Computed values

| Crystal | Space group | Case | Functional | Remark | Result |
|---|---|---|---|---|---|
| Sn₄CdTe₅ | P6̄m2 | - | r2SCAN meta-GGA | - | electronic density of states near the Fermi level (within about 0.4 eV) 0.140 states/eV per atom |
| ilmenite-type ZnSnO₃ | - | +1% [0001] uniaxial strain | r2SCAN meta-GGA | - | V/N 11.5 A^3/atom |
| Mo₂Al₃ | I4/mmm | -1.2% biaxial strain parallel to (001) | rSCAN | - | electronic density of states near the Fermi level (within about 0.2 eV) 0.494 states/eV per atom |
| ordered Hg₀.₂Cd₀.₈S₀.₂Se₀.₈ | R3m | in the HgZn₄SSe₄ lattice | HSE06 hybrid DFT | - | ⟨dNN⟩ 2.474 angstrom; ⟨d⟩ from the Cd site to its 4 NNs 2.480 angstrom |
| HfZrPt₂AlBi | I4̄ | +1% [001] uniaxial strain | r2SCAN meta-GGA | - | V/N 21.3 A^3/atom |
| LuZrNO₂ | I2₁2₁2₁ | at 8 gigapascals | r2SCAN meta-GGA | - | computed band gap Eg 2.69 eV |
| K2SiBr6 | I4/m | - | HSEsol | - | computed band gap Eg 2.93 eV |
| C₄H₆N₂S₄ | P1̄ | at 1 gigapascals | r²SCAN+D3(BJ)-ATM | - | computed band gap Eg 1.10 eV |
| Sr₂CuO₂I | R3̄m | -2.4% biaxial strain parallel to (0001) | PET-MAD-S 1.6 (machine-learned potential) | - | energy difference ΔE with respect to the unstrained lattice 8.843 meV/atom; mean in-plane stress (negative in compression) -2.535 GPa |
| Ti₄MnAu₃ | P4/mmm | - | MACE-MPA-0 (machine-learned potential) | without LO-TO splitting | highest-frequency Γ mode without LO–TO splitting 213 cm⁻¹ |
| Hf₃Co₄Ge₄ | Immm | - | r2SCAN meta-GGA | - | V/N 14.5 A^3/atom |
| PdPt3Se8 | R-3 | - | DFT (PBEsol) | - | V/N 19.3 A^3/atom |
| Hf₃NbAl₁₂ | Im3̄m | - | SevenNet-0 (machine-learned potential) | without LO-TO splitting | highest-frequency Γ mode without LO–TO splitting 292 cm⁻¹ |
| EuSi₂ | I4₁/amd | - | DFT (PBEsol) | - | magnetization M 2.28 μ_B/atom |
| TaNbSe₅ | Pm | - | MACE-MPA-0 (machine-learned potential) | without LO-TO splitting | highest-frequency Γ mode without LO–TO splitting 208 cm⁻¹ |
| C₄Br₄S₃ | P1̄ | at 1 gigapascals | r²SCAN+D3(BJ) | doubtful: two programs disagree under rVV10 | harmonic mean of the directional hole effective masses 2.633 m_e |